Q: What does r²SCAN give for tricalcium aluminate (space group No. 4)?
A: The theoretical density is 2.98 g/cm^3, the E_hull (compound itself excluded from the hull) is 84 meV per atom and the crystal binding energy relative to isolated atoms is 5.98 eV atom⁻¹.
Experimentally, Ca3Al2O6 (cubic, Pa-3) has a density of 3029 kg/m³ (X-ray density).

Q: What does r²SCAN give for BaLaCuS3 (space group Pnma)?
A: The formation enthalpy is -2.00 eV atom⁻¹.